Computed values

KTi3N4 (R-3m) by r2SCAN meta-GGA => modulus of rigidity (G) 118 GPa, Young's modulus of elasticity 291 GPa